Within r²SCAN+rVV10, an isolated Mo atom adsorbed at the B-type ledge of Ag(111) (triangular microfacet geometry) (remark: this method missed its lab check on metal adatoms; the adatom is metastable, as it's lower once it enters or rearranges the surface) is found to have an adsorption energy at the step foot, relative to the free atom (negative = bound) of -2.640 eV.
the Ag monomer at an A step (square microfacet) on Ru(0001) was studied in RPBE (remark: the same calculation in r2SCAN+rVV10 missed its lab check on metal adatoms), where its adsorption energy at the step foot, relative to the free atom (negative = bound) equals -2.540 eV.
a single Bi adatom at a close-packed step on the Ni(100) surface was studied in RPBE (remark: the same calculation in r2SCAN+rVV10 missed its lab check on metal adatoms), where its adsorption energy at the step foot, relative to the free atom (negative = bound) equals -3.796 eV.
Within r²SCAN+rVV10, a single Bi adatom at an A step (with a square microfacet) of Zn(0001) (remark: this method missed its lab check on metal adatoms) is found to have an adsorption energy at the step foot, relative to the free atom (negative = bound) of -3.086 eV.
Within r²SCAN+rVV10, a single Al adatom at an A step (with a square microfacet), with Sb in every second site of its edge, of Al(111) (remark: this method missed its lab check on metal adatoms; the adatom is metastable, as it's lower once it enters or rearranges the surface; the added element's arrangement is assumed) is found to have an adsorption energy at the step foot, relative to the free atom (negative = bound) of -3.344 eV.
Within RPBE, the W monomer at an A step (square microfacet) on Cu(111) (remark: the same calculation in r2SCAN+rVV10 missed its lab check on metal adatoms; the adatom is metastable, as it's lower once it enters or rearranges the surface) is found to have an adsorption energy at the step foot, relative to the free atom (negative = bound) of -3.670 eV.
Within RPBE, a single Zn adatom at a close-packed step on the W(110) surface (remark: the same calculation in r2SCAN+rVV10 missed its lab check on metal adatoms) is found to have an adsorption energy at the step foot, relative to the free atom (negative = bound) of -1.567 eV.
Within r²SCAN+rVV10, the Hf monomer at an A step (square microfacet) on Rh(111) (remark: this method missed its lab check on metal adatoms; the slab's magnetism may be an artefact) is found to have an adsorption energy at the step foot, relative to the free atom (negative = bound) of -9.102 eV.